Computed values

Calculations on Ba₃SrAu₂O (P1) with r2SCAN (remark: doubtful: it includes the strain energy of another functional's geometry) yield a formation energy of -1.24 eV per atom.
With HSE06, we obtain for Cd₂SeTe (P3m1) (+1.5% shear strain between [0001] and [11-20]) an average nearest-neighbour interatomic distance of 2.707 Å, a shortest Te–neighbor distance in the first coordination shell of 2.798 Å and a longest center-to-vertex distance in the Te coordination polyhedron of 2.845 Å.
With TM, we obtain for B8P6SbAs (Amm2) (-3.6% uniaxial strain along [001]) a directional harmonic mean hole mass ⟨1/m_h*⟩⁻¹ of 0.390 m₀.
With r2SCAN, we obtain for Mg₂TaS₃ (P-3m1) an electronic DOS in a window of about ±0.2 eV centered on the Fermi energy of 0.250 states/eV per atom, a G_VRH of 59.01 GPa, an E_Hill of 150.0 GPa, a c11 of 180.6 GPa, a c12 of 59.17 GPa and a c13 of 83.44 GPa.
Calculations on Ba₂CoPtN (P4/mmm) (at 2 GPa) with HISS yield a theoretical E_g of 0.00 eV.
With HSE06, we obtain for InAl₄P₄Sb (R3m) (+2% biaxial strain in the (0001) plane) a theoretical E_g of 1.13 eV.
With HSE06, we obtain for Rb₂Pb₂AsP (R3m) a formation energy of -0.33 eV per atom.
Calculations on YWAs3 (P21/m) with MVS yield a median of the optical transition energies of 1.463 eV.
With PBE0, we obtain for SrO₆Br₂ (C2/c) a V/N of 16.8 Å3/atom.
Calculations on Fe4CoIn2 (R-3m) with MACE-MPA-0 (machine-learned potential) yield an incompressibility of 137 GPa.
With PET-OMat-S (machine-learned potential), we obtain for Ag₂CuIn₄ (C2/m) (remark: without LO-TO splitting) a highest Γ-point phonon frequency of 173 1/cm.
With r2SCAN, we obtain for Ru2Hf2C3 (C2/m) (+2.25% uniaxial strain along [001]) an electronic DOS in a window of about ±0.2 eV centered on the Fermi energy of 0.508 states/eV per atom, an energy relative to the unstrained structure of 5.528 meV per atom and a tension-positive uniaxial stress of 6.268 GPa.